DFT results

BiSbSeTe2 (space group Imm2) | MACE-MPA-0 (machine-learned potential) (remark: without LO-TO splitting) | maximum zone-center phonon frequency (no LO-TO splitting) 129 cm^-1
Cd4SSe2Te (space group P3m1), +1% biaxial strain in the (0001) plane | PET-OMAD-S (machine-learned potential) (remark: without LO-TO splitting) | maximum zone-center phonon frequency (no LO-TO splitting) 264 cm^-1
Cd3CuO4 (space group C2/m) | MACE-MPA-0 (machine-learned potential) (remark: without LO-TO splitting) | maximum zone-center phonon frequency (no LO-TO splitting) 440 cm^-1
Al1 In1 Sb2 (space group P-4m2) | RPBE+D3 (remark: without LO-TO splitting) | maximum zone-center phonon frequency (no LO-TO splitting) 307 cm^-1
TiSi (space group Cmmm), +2% uniaxial strain along [100] | DFT-LDA (remark: without LO-TO splitting) | maximum zone-center phonon frequency (no LO-TO splitting) 369 cm^-1
MgSnN2 (space group R-3m) | DFT (PBEsol) (remark: without LO-TO splitting) | maximum zone-center phonon frequency (no LO-TO splitting) 585 cm^-1
Hf3VN4 (space group Pm-3m) | DFT (PBEsol) (remark: doubtful; without LO-TO splitting) | maximum zone-center phonon frequency (no LO-TO splitting) 566 cm^-1
TiO2 (titanium dioxide) (space group P4_2/nmc), with the lattice vectors of HfO2 | DFT-LDA (remark: without LO-TO splitting) | maximum zone-center phonon frequency (no LO-TO splitting) 589 cm^-1 [measured: unstrained TiO2 (rutile, P42/mnm): highest zone-centre phonon = 826 cm⁻¹ (single crystal, B2g mode)]